First-principles data

r2SCAN+rVV10//rev-vdW-DF2 run on reaction Ru(CH3)Cp(CO)2* → Ru(CH3)Cp(CO)* + CO* on Ru(0001) precovered with 1.9 (Cp) per nm², 1.59 nm² cell (remark: the same calculation in rev-vdW-DF2 missed its lab check on clean surfaces' barriers) finished: forward activation barrier from the adsorbed reactant = 0.35 eV, apparent activation barrier, referenced to the gas-phase reactant = -3.02 eV
optB88-vdW//rev-vdW-DF2 run on the reaction Rh(MeCp)(chd)* → Rh(chd)* + (MeCp)* on Rh(111) precovered with 7.6 O per nm², 1.57 nm² cell, chd: 1,3-cyclohexadiene (remark: the same calculation in rev-vdW-DF2 missed its lab check on clean surfaces' barriers; includes a transfer of charge that depends on the cell, and is probably overstated; the layer has a lower arrangement that the search missed; the search may have missed a lower arrangement of the layer) finished: forward activation barrier from the adsorbed reactant = 0.97 eV